Computed values

With PBEsol, we obtain for hexagonal NpI3 (P6_3/m) (remark: not the ground state) a lattice constant a of 8.548 Å, a lattice constant c of 4.530 Å, a density of 7.158 g/cm³ and a mean distance to the nearest neighbour of 3.206 Å. Measurements on NpI3 (orthorhombic, Cmcm) find a density of 6.82 g/cm³.

Calculations on rhombohedral ZnInF6 (R-3) with PBEsol yield a calculated band gap of 0.0 eV.

Calculations on tetragonal CoPt4Ni3 (I4/mmm) with SevenNet-0 (machine-learned potential) (remark: without LO-TO splitting) yield a highest zone-center phonon of 239 cm-1.

Calculations on Pd5PtSn8 (P2/m) (+1.2% shear strain between [001] and [010]) with r2SCAN yield a calculated band gap of 0.0 eV.